DFT results

We ran RPBE on N diffusion along the Σ17 (410)[001] symmetric tilt grain boundary in fcc Cu (remark: the same calculation in r2SCAN missed its lab check) and found that its energy of the substitutional N above the most stable state of N there is 0.71 eV and its energy of the interstitial N above the most stable state of N there is 0.00 eV. We ran r2SCAN meta-GGA on GB diffusion of N in the Σ5 (310)[001] symmetric tilt GB of fcc Ir (remark: this method missed its lab check) and found that its energy of the substitutional N above the most stable state of N there is 0.88 eV and its energy of the interstitial N above the most stable state of N there is 0.00 eV. When N diffusion along the coincidence interface of Mo(110) with bcc Ta(110) (surface cell ratio 9:8, misorientation 19.5°, Ta strain ε1 = 1.1%, ε2 = 1.1%) is calculated with DFT (PBEsol) (remark: the same calculation in r2SCAN missed its lab check; an idealized interface; an atom of the conductor has entered the other material), the energy of the substitutional N above the most stable state of N there is 1.24 eV. We ran DFT (PBEsol) on intragranular diffusion of N in bulk Mo (remark: the same calculation in r2SCAN missed its lab check) and found that its energy of the substitutional N above the most stable state of N there is 0.96 eV and its energy of the interstitial N above the most stable state of N there is 0.00 eV. When N migration along a Σ3 [1-10](112) symmetric tilt boundary of bcc-W is calculated with RPBE (remark: the same calculation in r2SCAN missed its lab check), the energy of the substitutional N above the most stable state of N there is 1.95 eV and the energy of the interstitial N above the most stable state of N there is 0.00 eV. When nitrogen diffusion along the CSL heterointerface of Mo(110) and β-phase Si3N4(0001) (15:2 supercell match, relative rotation 19.5°, with the strain (3.6% and 1.5%) applied to Si3N4) is calculated with r2SCAN meta-GGA (remark: this method missed its lab check; an idealized interface), the energy of the substitutional N above the most stable state of N there is 1.10 eV and the energy of the interstitial N above the most stable state of N there is 0.00 eV.